Crystal  Case  Theory  Remark  log10[uptake rate on Ru(0001) / uptake rate on SiO2] at 150 °C  log10[uptake rate on Ru(0001) / uptake rate on SiO2] at 250 °C  log10[uptake rate on Ru(0001) / uptake rate on SiO2] at 350 °C
bare Ru(0001) versus amorphous SiO2 with 4.1 OH per nm²  initial uptake of RuO4 after the inhibitor butyl(dimethylamino)dimethylsilane (100 Pa; a full layer wherever it stays), precursor at 10 Pa  transition-state theory on r2SCAN+rVV10 (no better than guessing on published processes)  this method missed its lab check on sticking probabilities; first steps on ideal surfaces, not a film's selectivity; one patch of a glass that a learned potential made; the slab has a lower form; this approach missed its lab check on selectivity; uptake on Ru(0001) may be too high; uptake on SiO2 may be too high  8.4  7.3  7.3